Calculated properties

Compound	Case	Functional	Remark	Fermi level, counted upwards from the conduction band minimum, at which the ion takes two electrons and parts into a neutral O vacancy and a distant ion (charge +1) [eV]
Cl dopant at the O site of amorphous In-Ga-O with cation ratio In:Ga = 3:1	in place of an O atom that was bonded to four In atoms at 2.15, 2.16, 2.17 and 2.21 Å	HSE06	a learned potential made the glass; not checked against measurements; one site in one model; includes a lasting rearrangement of the glass	1.10
O-site Cl dopant in low-density a-InGaZnO4 (5.24 g/cc)	in place of an O atom that had two Ga neighbors at 1.84 and 1.84 Å and one Zn neighbor at 2.04 Å	DD-PBE0	a learned potential made the glass; not checked against measurements; one site in one model	-0.37
F on O's site in amorphous Ga-Zn oxide (Ga:Zn = 1:2)	at an O site originally bonded to Ga at 1.92 Å, Zn at 1.96 Å, Zn at 1.99 Å, Zn at 2.09 Å	r2SCAN	a learned potential made the glass; not checked against measurements; one site in one model; includes a lasting rearrangement of the glass	0.12